When Si-site Ta impurity at the basal 90° Shockley partial dislocation with C core in SiC (carborundum) (P6_3mc) (4H polytype, Burgers vector 1/3⟨1-100⟩, line along ⟨11-20⟩, glide plane (0001), core structure: glide set, with the double-period reconstruction, one defect per 12.3 Å of line) is calculated with dielectric-dependent r2SCAN hybrid on r2SCAN geometries (remark: the same calculation in r2SCAN missed its lab check in Si), the E_b to the dislocation (E_b > 0 attractive), E_F at midgap, q_core = -1, q_bulk = +1 is 1.17 eV. When a Co-for-Hf substitution (Co_{Hf}) in ordered Hf0.5Zr0.5O2 (Pc) (polar orthorhombic phase, Hf and Zr in alternate (001) planes, charge -3, spin 1, about C1 symmetry, nucleus: Zr with 7 O at 1.97 to 2.29 Å, 3.15 Å from the atom with the most spin) is calculated with PBEsol on HSE06 geometries, the spin-up minus spin-down electron count in the atom's Voronoi cell is -0.041 electrons. We ran PBEsol ΔSCF on r2SCAN+rVV10 geometries on a surface Y atom (bonded to 5 O, and to O of the adsorbate; 1.3 Å below the adsorbate-free surface's top heavy atom) beside the adsorbed product of the step OH* + CF3COOH → O2CCF3* + H2O on (111) facet of Y2O3 in the bixbyite structure, hydroxylated to 3.1 bridging OH per nm² (θ = 0.52 nm⁻²) (remark: its lab check passed, but had no case like this; the product may have lower forms; less sure for a transition metal in a compound) and found that its binding energy offset of the yttrium 3d5/2 photoemission peak from the substrate's own peak is 0.19 eV. When Mo((CH3)3CN)2Cl2 adsorbed on Mo(110) precovered with 14.3 Zn per nm² (1.75 nm² of surface per periodic cell) is calculated with rev-vdW-DF2 (remark: this method missed its lab check on clean surfaces; an adsorbed state may be short-lived), the E_ads (negative if bound) is -1.39 eV. We ran r2SCAN+rVV10 on one Kr atom in amorphous HfAl2O5 (at one cell's lowest site, centred 0.72 Å from the nearest atom of the undisturbed glass, closest contact Kr to O 2.63 Å) (remark: not checked against measurements; a learned potential made the glass; bonds of the glass change; counted from a lower form of the glass) and found that its solution energy E_sol (gas-phase reference, negative = bound) is 2.54 eV and its zero-point vibrational energy (ZPVE) correction to the solution energy is 0.03 eV. When cyclo[C(CH2CH3)(O)CHCCCH]* → CH3CH2C(O)CHCCCH* on Ir(100) is calculated with rev-vdW-DF2 (remark: this method missed its lab check), the reaction barrier measured from the adsorbed reactant is 1.00 eV. When diffusion of the Be_{La}-Vac_{La} complex in hexagonal lanthanum sesquioxide (P-3m1) (path: the lowest for long-range travel within one plane, charge -4) is calculated with PBEsol (remark: the pair may not be bound; a rival form or path lies close; not checked against measurements), the migration volume (positive if pressure raises the barrier) is 13.5 Å^3, the strain derivative of the migration barrier for biaxial strain in the (001) plane (tensile positive) is -132 meV/%, the lowest (signed) strain coefficient of the migration energy among orientations, under uniaxial tension along [100] is -140 meV/% and the max. dE_m/dε over orientations (uniaxial stress ∥ [100], tensile ε > 0) is 124 meV/%. When the etch step (*Ge)SiF3 → *GeF + SiF2(g) (SiF2 leaving) on Ge(111) with a monolayer of H (one on each outermost Ge atom) (computational cell spanning 1.25 nm² in the surface plane) is calculated with HSE06-D3(BJ)//r2SCAN+rVV10 (remark: its k-points omit Γ, so the gap may be too wide), the calculated band gap of the thin slab before the reaction step, including surface states is 1.82 eV, the E_HOMO − E_vac of the slab before reaction is -5.27 eV, the vacuum-referenced lowest unoccupied eigenvalue of the slab prior to the step is -3.45 eV, the calculated E_g (thin slab with surface states, after the step, any gaseous product desorbed) is 1.81 eV, the highest occupied orbital energy ε_HOMO of the slab relative to E_vac (post-step, any volatile product removed) is -5.17 eV and the vacuum-aligned lowest unoccupied level of the product slab, free of gaseous products is -3.36 eV. When a C atom (bonded to 3 H and F) of intact adsorbed CH3F on hydroxylated monoclinic HfO2(-111), with 2.3 terminal OH and 2.3 bridging OH per nm² (coverage 0.76 per nm²) is calculated with PBEsol ΔSCF on r2SCAN+rVV10 geometries (remark: its lab check passed, but had no case like this; less sure, as electrons probably drifted into a level that the hole pulls down), the C 1s BE (vs. E_vac of the adsorbate-free surface, one-point calibration to experiment) is 292.33 eV. We ran r2SCAN on r2SCAN+rVV10 geometries on a surface O atom (bonded to 3 Cu, and to Si of the adsorbate; 0.1 Å above the adsorbate-free surface's top heavy atom) beside reacted SiCl4 (split into Cl3Si (on Cu and O) and Cl (on Cu)) on clean Cu2O(111) surface (θ = 0.81 nm⁻²) (remark: another termination may be more stable; the surface is metastable, as it has a lower form; includes a rearrangement of the slab; other products may be lower) and found that its Bader atomic charge q(O) in the electronic ground state is -1.44 e and its net Bader charge of the core-ionized oxygen atom, core-hole charge included is -0.90 e. When the surface reaction Rh(CH2CHCH2)2_ads → Rh(CH2CHCH2)(CH2CHCH)_ads + H_ads on single-crystal Rh(100) is calculated with optB88-vdW//rev-vdW-DF2 (remark: the same calculation in rev-vdW-DF2 missed its lab check), the reaction barrier measured from the adsorbed reactant is 0.43 eV. We ran r2SCAN on interstitial Cr in BN (F-43m) (in the lowest form on its migration path) (remark: not checked against measurements) and found that its algebraically smallest eigenvalue of P_ij, the elastic dipole tensor, in the +2 charge state with E_F at the valence-band edge (positive if the crystal expands) is 22.6 eV, its middle eigenvalue of the elastic dipole tensor, charge state +2, E_F at the valence band maximum (positive for lattice expansion) is 36.9 eV and its P_max(q = +2, E_F = E_VBM), largest eigenvalue of the elastic dipole tensor (positive = expansion) is 66.9 eV.